TaPt₉Sn₂(0001) slab [No. 164]
functional: the study of adsorption in HSE06 (starting from r2SCAN's structures)
H adsorption energy (HSE06): -0.38 eV
S adsorption energy (HSE06): -0.81 eV
ΔΔE_ads(H − S) from HSE06 hybrid DFT: 0.44 eV

ErBiS3 [Pnma], (100) surface, slab: large
functional: the study of adsorption in HSE06 (starting from r2SCAN+rVV10's structures)
H adsorption energy (HSE06): 0.17 eV

CuAg₅(001) slab [No. 129]
functional: the study of adsorption in HSE06 (starting from r2SCAN's structures)
remark: on one of two sides that nearly tie
H adsorption energy (HSE06): 0.25 eV
HSE06 adsorption energy of CO: -0.13 eV
difference in adsorption energy (H minus CO) at the HSE06 level: 0.37 eV

Sr₄RuO₆(11-20) slab [No. 167], slab: large
functional: the study of adsorption in HSE06 (starting from r2SCAN's structures)
H adsorption energy (HSE06): -0.70 eV